Calculated properties

CsCo$_2$S$_2$ (100) (I4/mmm) (7.4 Å thick layer) was studied in DFT (r2SCAN), where its mean density of states in a window of roughly ±0.2 eV centred on E$_F$ equals 0.480 states/eV per atom, its spin polarisation in the vicinity of the Fermi level equals -19.15 % and its largest atomic spin magnetic moment equals 1.681 Bohr magnetons. BaInGe (11$\bar{2}$0) (P3m1) (9.1 Å thick layer) was studied in DFT (r2SCAN), where its mean density of states in a window of roughly ±0.2 eV centred on E$_F$ equals 0.587 states/eV per atom. Within BEEF-vdW, Au3Cu2 (C2/m) is found to have a mean density of states in a window of roughly ±0.2 eV centred on E$_F$ of 0.276 states/eV per atom. Within DFT-PBEsol, the (110) surface of V2Rh3 (Immm) (8.6 Å film) is found to have a mean density of states in a window of roughly ±0.2 eV centred on E$_F$ of 1.169 states/eV per atom. Within rVV10, SnAs (R3m) is found to have a mean density of states in a window of roughly ±0.2 eV centred on E$_F$ of 0.097 states/eV per atom. The (100) surface of Sc2HfGe2 (P4/mbm) (14.2 Å film) was studied in r²SCAN+SOC, where its mean density of states in a window of roughly ±0.2 eV centred on E$_F$ equals 1.033 states/eV per atom. A (100)-oriented film of WRh$_2$Co (thickness ≈ 8 Å, indexed as {0001} in the underlying hexagonal cell) was studied in DFT-PBEsol, where its mean density of states in a window of roughly ±0.2 eV centred on E$_F$ equals 0.897 states/eV per atom, its spin polarisation in the vicinity of the Fermi level equals -20.43 % and its largest atomic spin magnetic moment equals 0.965 Bohr magnetons. CaMgAuAl (001) (C2/m) (7.6 Å thick layer) was studied in TASK, where its mean density of states in a window of roughly ±0.2 eV centred on E$_F$ equals 0.409 states/eV per atom. YScInAl (110) (F$\bar{4}$3m) (5.0 Å thick layer) was studied in rev-vdW-DF2, where its mean density of states in a window of roughly ±0.2 eV centred on E$_F$ equals 1.015 states/eV per atom. Ti$_4$TaFe$_5$ (P4/mmm) was studied in DFT (r2SCAN) (remark: doubtful), where its mean density of states in a window of roughly ±0.2 eV centred on E$_F$ equals 0.459 states/eV per atom, its spin polarisation in the vicinity of the Fermi level equals 49.72 %, its VRH shear modulus G equals 80.60 GPa, its E$_{VRH}$ equals 141.2 GPa, its elastic constant C$_{11}$ equals 137.4 GPa and its elastic constant C$_{12}$ equals -85.87 GPa. BaMgAg (100) (P4/nmm) (11.7 Å thick layer) was studied in vdW-DF-cx (remark: doubtful), where its mean density of states in a window of roughly ±0.2 eV centred on E$_F$ equals 0.773 states/eV per atom. β-nickel diarsenide (100) (9.5 Å thick layer) was studied in r²SCAN+rVV10, where its mean density of states in a window of roughly ±0.2 eV centred on E$_F$ equals 0.289 states/eV per atom. Within hybrid DFT (HSE06), Y$_4$AsTe$_3$ (100) (I4/mmm) (6.0 Å thick layer) (remark: doubtful) is found to have a mean density of states in a window of roughly ±0.2 eV centred on E$_F$ of 0.402 states/eV per atom. V$_4$ZnGeC$_2$ (11$\bar{2}$0) (P$\bar{6}$m2) (4.4 Å thick layer) was studied in DFT (LDA), where its mean density of states in a window of roughly ±0.2 eV centred on E$_F$ equals 0.538 states/eV per atom. L12 TiRh$_3$ was studied in HSEsol, where its mean density of states in a window of roughly ±0.2 eV centred on E$_F$ equals 0.605 states/eV per atom and its mean Fermi speed equals 5.475 10⁵ m/s. The (101) surface of Ti5Rh4Pt (P4/mmm) (11.4 Å film) was studied in HISS, where its mean density of states in a window of roughly ±0.2 eV centred on E$_F$ equals 0.357 states/eV per atom. The (0001) surface of Mg3YCu3 (P63/m) (10.9 Å film) was studied in SOGGA, where its mean density of states in a window of roughly ±0.2 eV centred on E$_F$ equals 0.543 states/eV per atom. Within hybrid DFT (HSE06), WSi$_2$C$_3$ (100) (I$\bar{4}$m2) (7.8 Å thick layer) is found to have a mean density of states in a window of roughly ±0.2 eV centred on E$_F$ of 0.115 states/eV per atom. In$_3$Cu$_2$Co$_2$Sb$_3$ (11$\bar{2}$0) (P3m1) (6.2 Å thick layer) was studied in DFT-PBEsol, where its mean density of states in a window of roughly ±0.2 eV centred on E$_F$ equals 0.494 states/eV per atom. Within HISS, BaNi$_2$Si (11$\bar{2}$0) (R$\bar{3}$m) (12.0 Å thick layer) is found to have a mean density of states in a window of roughly ±0.2 eV centred on E$_F$ of 0.450 states/eV per atom. Within DFT (r2SCAN), U$_2$Pt$_2$In (100) (P4/mbm) (3.8 Å thick layer) (remark: not the ground state) is found to have a mean density of states in a window of roughly ±0.2 eV centred on E$_F$ of 1.158 states/eV per atom, a spin polarisation in the vicinity of the Fermi level of 27.11 % and a largest atomic spin magnetic moment of 2.723 Bohr magnetons. Within TASK, the (100) surface of PtNi2Ga (I-4m2) (5.6 Å film) is found to have a mean density of states in a window of roughly ±0.2 eV centred on E$_F$ of 1.163 states/eV per atom. CuHfP2 (P4/nmm) was studied in N12, where its mean density of states in a window of roughly ±0.2 eV centred on E$_F$ equals 0.309 states/eV per atom. Within hybrid DFT (HSE06), a (110)-oriented film of Zr$_2$TiCu (~11 Å thick, outermost Cu replaced by Mn) (remark: doubtful) is found to have a mean density of states in a window of roughly ±0.2 eV centred on E$_F$ of 0.786 states/eV per atom. Within r²SCAN+SOC, TaRuSi (010) (P2$_1$/m) (3.7 Å thick layer) is found to have a mean density of states in a window of roughly ±0.2 eV centred on E$_F$ of 0.736 states/eV per atom. Within DFT (r2SCAN), CoCuInBi (010) (Pmc2$_1$) (11.0 Å thick layer) is found to have a mean density of states in a window of roughly ±0.2 eV centred on E$_F$ of 0.697 states/eV per atom. Within vdW-DF-C09, SrMg2Pt (Cmcm) is found to have a mean density of states in a window of roughly ±0.2 eV centred on E$_F$ of 0.534 states/eV per atom. Within hybrid DFT (HSE06), the (110) surface of MnRuNiAl (F-43m) (8.2 Å film) is found to have a mean density of states in a window of roughly ±0.2 eV centred on E$_F$ of 0.350 states/eV per atom, a spin polarisation in the vicinity of the Fermi level of 1.50 % and a largest atomic spin magnetic moment of 4.233 Bohr magnetons. Within DFT (LDA), a (110)-oriented film of Sr$_2$PdAg (~13 Å thick, outermost Ag replaced by Au) (remark: doubtful) is found to have a mean density of states in a window of roughly ±0.2 eV centred on E$_F$ of 0.516 states/eV per atom. Within hybrid DFT (HSE06), a (110)-oriented film of Pt$_3$Ag$_7$ (parent-cubic {111} orientation, thickness of about 9 Å, with replacement of the outermost silver by copper) (remark: doubtful) is found to have a mean density of states in a window of roughly ±0.2 eV centred on E$_F$ of 0.277 states/eV per atom. CaVB$_4$ (11$\bar{2}$0) (P6/mmm) (7.6 Å thick layer) was studied in BEEF-vdW, where its mean density of states in a window of roughly ±0.2 eV centred on E$_F$ equals 0.335 states/eV per atom. MgLaPt$_2$Al$_2$ (11$\bar{2}$0) (P$\bar{3}$m1) (8.8 Å thick layer) was studied in DFT (r2SCAN), where its mean density of states in a window of roughly ±0.2 eV centred on E$_F$ equals 0.589 states/eV per atom.